tetragonal intermetallic ThAgSn2 in No. 139
functional: Eliashberg theory (on r2SCAN's linear response, with PBEsol's spin-orbit correction)
λ⟨ω²⟩: 50.1 meV²
logarithmic average phonon frequency ω_log in r2SCAN, including any spin-orbit correction: 8.4 meV

inverse perovskite La3InN
functional: DFT-r2SCAN
λ⟨ω²⟩: 129 meV²
logarithmic average phonon frequency ω_log in r2SCAN, including any spin-orbit correction: 14.1 meV

tetragonal intermetallic NiZnGa in No. 131
functional: DFT-r2SCAN
λ⟨ω²⟩: 85.9 meV²
Allen-Dynes logarithmic average frequency ωln calculated with the r2SCAN functional: 14.9 meV

monoclinic intermetallic Sr7Pd5 in No. 12
functional: DFT-r2SCAN
λ⟨ω²⟩: 15.7 meV²
logarithmic average phonon frequency ω_log in r2SCAN, including any spin-orbit correction: 6.3 meV

trigonal intermetallic Pd2In3 in No. 164
functional: DFT-r2SCAN
λ⟨ω²⟩: 42.4 meV²
logarithmic average phonon frequency ω_log in r2SCAN, including any spin-orbit correction: 11.3 meV

orthorhombic titanium aluminum germanide (TiAlGe) in No. 63
functional: DFT-r2SCAN
λ⟨ω²⟩: 225 meV²
logarithmic average phonon frequency ω_log in r2SCAN, including any spin-orbit correction: 23.4 meV

ScTi2Al5 in I4/mmm
functional: DFT-r2SCAN
λ⟨ω²⟩: 226 meV²
logarithmic average phonon frequency ω_log in r2SCAN, including any spin-orbit correction: 25.2 meV

tetragonal platinum indium germanide (Pt7InGe2) in No. 139
functional: DFT-r2SCAN
λ⟨ω²⟩: 53.8 meV²
Allen-Dynes logarithmic average frequency ωln calculated with the r2SCAN functional: 9.6 meV

hexagonal Zr3C2Bi in No. 194
functional: Eliashberg theory (on r2SCAN's linear response, with PBEsol's spin-orbit correction)
λ⟨ω²⟩: 353.4 meV²
logarithmic average phonon frequency ω_log in r2SCAN, including any spin-orbit correction: 15.8 meV

tetragonal Sc4P3S in No. 139
functional: DFT-r2SCAN
λ⟨ω²⟩: 185 meV²
logarithmic average phonon frequency ω_log in r2SCAN, including any spin-orbit correction: 29.6 meV

tetragonal dinickel silicide in No. 139
functional: DFT-r2SCAN
λ⟨ω²⟩: 134 meV²
logarithmic average phonon frequency ω_log in r2SCAN, including any spin-orbit correction: 19.1 meV

hexagonal intermetallic Mg2Cu3Be in No. 194
functional: DFT-r2SCAN
λ⟨ω²⟩: 237.6 meV²
logarithmic average phonon frequency ω_log in r2SCAN, including any spin-orbit correction: 22.7 meV